We ran hybrid DFT (HSE06) on tetragonal LiCuZnTe2 in P-4m2 and found that its calculated band gap is 1.68 eV.
We ran hybrid DFT (HSE06) on BaSrLaInO5 in Pnma and found that its calculated band gap is 4.03 eV.